Simulation summary

| Compound | System | Theory | Remark | Carbon-13 contact hyperfine coupling [MHz] | ¹³C anisotropic hyperfine parameter b (A∥ = a + 2b) [MHz] | Local spin population from Voronoi analysis [electrons] |
|---|---|---|---|---|---|---|
| diamond (carbon) | Tc at a substitutional site, charge 0, spin 1/2, about D2d symmetry, nucleus: C with 4 C at 1.52 to 1.55 Å, 3.92 Å from the atom with the most spin, mean of 4 alike | PBEsol on HSE06 geometries | - | 4.19 | 0.83 | 0.005 |
| 4H-silicon carbide | Al-Ge pair (Al_Si–Ge_Si), 4H polytype, charge 0, spin 1/2, on the hexagonal site of Si and the hexagonal site of Si, about C1 symmetry, nucleus: C with 4 Si at 1.89 to 1.90 Å, 3.0 Å from the atom with the most spin | PBEsol on HSE06 geometries | probably depends on the cell's size | 3.51 | 6.10 | 0.056 |